{"formula": "orthorhombic Ge2N2O", "sg": "No. 36", "case": "biaxial ε∥ = -1%, (010) plane", "xc": "DFT-PBE", "orientationally averaged effective hole mass (harmonic average) [mₑ]": 1.492, "E(ε) − E(0) [meV/atom]": 2.208, "direction-averaged in-plane stress σip (positive for tension) [GPa]": -2.148}
{"formula": "orthorhombic ordered Ba0.5Sr0.5HfO3", "sg": "No. 38", "case": "biaxial ε∥ = +2%, (001) plane", "xc": "DFT (LDA)", "direction-averaged in-plane stress σip (positive for tension) [GPa]": 6.697}